Relaxed structures from a DFT study of a free-standing (112) film of 8 cation layers cut from tetragonal (P42/nmc) HfO2; indexed on a 3.6 × 3.6 × 5.2 Å cell, with 3 × (O added as a peroxide) on each face per 36 Å² cell

They can include metastable forms, forms that only their symmetry keeps from distorting, and reference structures, such as a clean host or a free molecule. Many lattices were held, and may come from another functional. Learned potentials proposed many of the starting structures, and made any amorphous part.

A film (16 Hf and 38 O atoms), relaxed in r2SCAN+rVV10:
54
Lattice="5.0421 0 0 0 7.2123 0 0 0 30.2" pbc="T T F"
O 2.392 1.49 7.005
O 2.075 5.644 7.828
O 1.617 2.216 8.057
O 4.554 5.029 8.408
O 4.565 6.508 8.361
Hf 2.727 0.525 8.741
Hf 2.735 3.851 8.85
O 3.954 2.206 9.037
O 2.029 5.815 9.303
O 1.336 3.623 10.314
Hf 0.066 5.777 10.305
O 1.407 0.723 10.473
O 3.899 0.178 10.683
Hf 4.975 2.153 10.77
O 3.819 4.196 10.757
O 1.166 5.701 12.013
Hf 2.439 0.359 12.33
O 3.579 2.115 12.272
Hf 2.45 4.052 12.392
O 1.092 2.393 12.574
O 3.524 5.905 12.764
O 1.157 0.251 13.966
O 3.689 3.851 14.081
Hf 4.923 2.245 14.229
Hf 4.917 5.862 14.242
O 1.204 4.283 14.277
O 3.702 0.615 14.395
O 1.182 2.132 15.806
O 3.726 5.674 15.923
Hf 2.402 0.5 15.973
Hf 2.397 4.096 15.956
O 1.168 6.108 16.117
O 3.681 2.496 16.234
O 1.01 4.054 17.439
O 3.615 0.353 17.625
Hf 4.974 5.907 17.808
O 1.062 0.633 17.927
Hf 4.964 2.389 17.871
O 3.695 4.257 18.19
Hf 2.457 0.595 19.43
O 1.3 5.765 19.442
O 1.383 2.569 19.518
O 3.933 2.02 19.727
Hf 2.59 4.186 19.894
O 3.858 6.335 19.886
O 4.552 4.144 20.896
O 1.437 0.54 21.163
Hf 0.215 6.11 21.351
Hf 0.211 2.223 21.458
O 2.047 3.455 21.839
O 2.035 4.934 21.792
O 4.142 0.533 22.144
O 4.599 4.315 22.372
O 4.918 1.259 23.195
